First-principles data

crystal, symmetry, system, method, remark, electron affinity [eV], observed
ilmenite-type MgSnO3, R-3, "(0001) surface, 18.6 Å film", HSE06@PBE, -, 2.54, -
As2BGa2Sb(11-20) surface, "P3m1, no. 156", 3.9 Å thick film, r2SCAN, -, 3.80, -
Ga2TeS, -, sheet, r2SCAN, doubtful, 4.28, -
Ga2AlPAs2, Imm2, "(010) surface, 8.0 Å film", SCAN, -, 4.04, -
AsPTe3, "C2/m, no. 12", "two-dimensional crystal, 1-layer", r2SCAN+D3(BJ), -, 4.07, -
ordered SnSe0.25S0.75, "Pm, no. 6", "two-dimensional crystal, 1-layer", PBEsol, -, 3.46, -
Cs2PtBr6 (cesium platinum bromide), -, "film with its surfaces parallel to the (110) planes, ~8 Å thick", PBEsol, -, 4.73, -
AsClLuTl, "R3m, no. 160", "two-dimensional crystal, 1-layer", LDA, doubtful, 3.57, -
wurtzite HgTe, P63mc, "(10-10) surface, 16.0 Å film", PBEsol+D3, -, 4.25, HgTe (F-43m): electron affinity 5.5 eV
wurtzite ZnTe, P63mc, "(11-20) surface, 10.9 Å film", r2SCAN, -, 3.22, "ZnTe (zincblende, F-43m): electron affinity 3.53 eV (300 K)"
Na3PSe4, P-421c, "(100) surface, 11.1 Å film", PBE0@PBE, -, 3.27, -
anti-CdCl2-type Cs2O(11-20) surface, -, 14.4 Å thick film, PBEsol, -, 1.39, Cs2O (R-3m): electron affinity 0.6 eV (approximate)
3R-CuInO2(11-20) surface, -, 5.0 Å thick film, r2SCAN, -, 4.04, -
HfPtSSe3, "Pm, no. 6", "two-dimensional crystal, 1-layer", r2SCAN+rVV10, doubtful, 4.85, -
BiSbTe3, -, two-dimensional crystal, SCAN, -, 4.54, -
ZrSnS4 (zirconium tin sulfide), "P2/m, no. 10", "two-dimensional crystal, 2-layer slab", LDA, -, 6.70, -
AlBr3, C2/m, "sheet, 2 layers", PBE+D4, -, 3.14, -
ordered AlP0.2As0.8(100) surface, "Imm2, no. 44", 8.0 Å thick film, HSE06@PBE, -, 3.93, -
Li2HfO3 (lithium hafnium oxide), "C2/m, no. 12", "(100) slab, 4.7 Å thick film", LDA, -, 1.95, -
MoS3Se3W2, "Cm, no. 8", "two-dimensional crystal, 2-layer slab", PBE, doubtful, 3.66, -
Sc2O3 (scandium oxide), "C2/m, no. 12", "(100) slab, 5.6 Å thick film", HSE06, -, 1.79, -
2H-Si0.5Ge0.5(10-10) surface, -, H-terminated 10.1 Å slab, HSE06@PBE, -, 3.26, -
Cd2IP(11-20) surface, "P3m1, no. 156", 6.5 Å thick film, r2SCAN, -, 3.69, -
double perovskite La2MgO6Ti(010) surface, -, 5.6 Å thick film, PBE, -, 1.89, -